Calculated properties

With r2SCAN, we obtain for AlEr<sub>2</sub> (Pnma) (remark: 4f moments left out) a net magnetization of 0.00 Bohr magnetons per atom.

Calculations on NbF<sub>4</sub> (niobium(IV) fluoride) (I4/mmm) with r2SCAN+rVV10 yield a net magnetization of 0.00 Bohr magnetons per atom.

Calculations on NdDyTe2 (R-3m, No. 166) with r2SCAN+rVV10 (remark: 4f moments left out) yield a net magnetization of 0.00 Bohr magnetons per atom.

Calculations on Pt<sub>3</sub>SiC<sub>32</sub>S<sub>16</sub>F<sub>48</sub> (P-1) with r2SCAN+D4 yield a net magnetization of 0.00 Bohr magnetons per atom.